[HISS] Sr3HfV2O9 (P-3m1), neutral H interstitial, 30-atom cell: net spin moment of the cell = 3 μB, largest spin moment on one atom = 0.846 μB
[DFT-r2SCAN] TiN, titanium-site scandium, with 6.25% scandium: density of states within about 0.4 eV of the Fermi level = 0.390 states/eV per atom